Simulation summary

[HSE06+D3(BJ)] interstitial H defect in the near-interface region of an amorphous SiO2/monolayer MoS2 stack, 0.4 Å inside 1L MoS2 from interface #1, 1 O neighbours at charge +1, 1 S neighbours at charge -1 (remark: one site in one model; this method missed its lab check): ε_vert(0 → -1) − E_VBM(monolayer MoS2) = 2.00 eV, E(q = -1, geometry of q = 0) − E(q = -1, relaxed geometry) = 0.23 eV, ε_vert(-1 → 0) − E_VBM(monolayer MoS2) = 1.59 eV, E(q = 0, geometry of q = -1) − E(q = 0, relaxed geometry) = 0.19 eV, 1D configuration coordinate offset ΔQ, charge states 0/-1 = 2.6 amu^½ Å
[HSE06+D3(BJ)] Hf substituting for Mo near the interface of amorphous HfO2 on single-layer MoS2, depth 3.0 Å in the MoS2 monolayer from interface 2, 6 S neighbours (remark: one site in one model; a broken-symmetry spin state): ε_vert(0 → -1) − E_VBM(monolayer MoS2) = 0.85 eV, E(q = -1, geometry of q = 0) − E(q = -1, relaxed geometry) = 0.18 eV, ε_vert(-1 → 0) − E_VBM(monolayer MoS2) = 0.52 eV, E(q = 0, geometry of q = -1) − E(q = 0, relaxed geometry) = 0.15 eV, 1D configuration coordinate offset ΔQ, charge states 0/-1 = 1.1 amu^½ Å